DFT results

compound; symmetry; case; method; remark; result; lab value
MnVAs2; P-3m1; -; PET-OMat-S (machine-learned potential); -; "elastic tensor component C44 123.5 GPa; Voigt-Reuss-Hill Poisson ratio ν_VRH 0.268; longitudinal sound velocity vl (polycrystalline) 5.165 km/s; transverse elastic wave velocity in the polycrystal 2.908 km/s; θD from the mean sound velocity 383.4 K"; -
ZrMg; P4/mmm; lattice parameters set to PdMg values; WC; -; elastic tensor component C44 115.1 GPa; -
YMn2Al3; P6/mmm; -; PET-OMat-S (machine-learned potential); -; "elastic tensor component C44 57.62 GPa; Voigt-Reuss-Hill Poisson ratio ν_VRH 0.270; longitudinal sound velocity vl (polycrystalline) 6.170 km/s; transverse elastic wave velocity in the polycrystal 3.464 km/s; θD from the mean sound velocity 443.7 K"; -
K2Hg2BiSb; P-6m2; -; MACE-MPA-0+D3(BJ) (machine-learned potential); doubtful: it relaxed to a cell whose proportions differ from the given one's by over 8%; elastic tensor component C44 13.48 GPa; -
Li3Zn; Fm-3m; -; PW91; -; "elastic tensor component C44 21.15 GPa; Voigt-Reuss-Hill Poisson ratio ν_VRH 0.334"; -
γ′-Fe3PdN; -; -; GGA-PBE; -; "elastic tensor component C44 79.66 GPa; largest on-site spin moment 2.452 μB"; -
boron monophosphide; P6_3/mmc; -; DFT-LDA; doubtful; "elastic tensor component C44 8.63 GPa; Voigt-Reuss-Hill Poisson ratio ν_VRH 0.221"; BP (F-43m): Poisson's ratio = 0.19
Sn2CGe; P3m1; -; MACE-MPA-0 (machine-learned potential); -; elastic tensor component C44 22.86 GPa; -